First-principles data

bare Rh(111), surface Rh atom (bonded to 9 Rh, and to O of the adsorbate; level with the adsorbate-free surface's top heavy atom) beside intact adsorbed RuO4, coverage 1.01 per nm² by RPBE ΔSCF on r2SCAN+rVV10 geometries (remark: its lab check passed, but had no case like this; partly dissociated, with a bond stretched by over 18%; at best metastable, as a reacted form is lower) => Fermi-referenced Rh 3d5/2 XPS binding energy calibrated to a single measured peak 306.77 eV, rhodium 3d5/2 core-electron binding energy shift (ΔCEBE) from the same level in the substrate -0.45 eV